Within PBEsol on r²SCAN+rVV10 geometries, a freestanding (110)-oriented tetragonal HfO2 (P42/nmc) thin film with a thickness of 8 cation layers (indexed with a = 3.6 Å, b = 3.6 Å, c = 5.2 Å, slab cell relaxed in plane, per-area values normalized to the as-cut area, no adsorbates) (remark: not checked against measurements) is found to have a magnitude of the difference between its faces' vacuum levels of 0.08 eV.

Within PBEsol on r²SCAN+rVV10 geometries, a free-standing (111) slab of monoclinic (P21/c) Hf0.5Zr0.5O2 with 5 cation layers (1 × (2 N replacing 3 O) per 49 Å² on each of the two faces, Hf planes alternating with Zr planes) (remark: not checked against measurements) is found to have a magnitude of the difference between its faces' vacuum levels of 0.04 eV.